VS<sub>2</sub> (vanadium(IV) sulfide), neutral sulfur on the vanadium site in a sheet, 36-site supercell by GGA-PBEsol => electronic DOS in a window of about ±0.4 eV centered on the Fermi energy 0.524 states/eV per atom, spin polarization near the Fermi level -2.15 %, net spin magnetic moment per cell 4.348 μ_B, max. atomic spin moment m<sub>s</sub> 0.523 μ_B
C15 CaPt<sub>2</sub>, neutral vacant platinum site, 24-site supercell by GGA-PBEsol => electronic DOS in a window of about ±0.4 eV centered on the Fermi energy 0.604 states/eV per atom
Sr<sub>2</sub>TaTiO<sub>6</sub> (Fm-3m, #225) by GGA-PBEsol => electronic DOS in a window of about ±0.4 eV centered on the Fermi energy 0.203 states/eV per atom, highest zone-center phonon frequency of the computed cell 817.7 cm⁻¹
Pt<sub>4</sub>S<sub>3</sub>Se<sub>3</sub>Te<sub>2</sub> (Pm, #6) by revPBE => electronic DOS in a window of about ±0.4 eV centered on the Fermi energy 0.232 states/eV per atom